Calculated properties

Ba2SnTiO6 [Amm2], +1% uniaxial strain along [001]; PET-OMAD-S (machine-learned potential); energy relative to the unstrained cell: 0.793 meV/atom; uniaxial stress, positive in tension: 1.853 GPa
Sn2Pb3Si3 [Pm], -1.6% biaxial strain in the (001) plane; DFT (PBE) (remark: doubtful); energy relative to the unstrained cell: 2.415 meV/atom
B20 OsSi, -2% biaxial strain in the (111) plane; DFT (PBE); energy relative to the unstrained cell: 16.47 meV/atom; mean in-plane stress, positive in tension: -9.835 GPa
HfZr₂TaMo₂ [Imm2], +3% biaxial strain in the (001) plane, other dimensions held; SevenNet-l3i5 (machine-learned potential); energy relative to the unstrained cell: 35.17 meV/atom; mean in-plane stress, positive in tension: 8.789 GPa